Calculated properties

| formula | symmetry | case | theory | remark | b-axis lattice thermal conductivity at 300 K (BTE, r2SCAN) with the atomic mass of one element changed [W/(m·K)] | κL along c at 300 K (r2SCAN BTE, mass of one atomic species changed) [W/(m·K)] |
|---|---|---|---|---|---|---|
| V2CrMnSi | R3m | temperature: 300, mass of: Si, mass: 9.0 | Boltzmann equation in r2SCAN, with Si's mass set to 9 | without scattering by spins | 137.52 | 114.37 |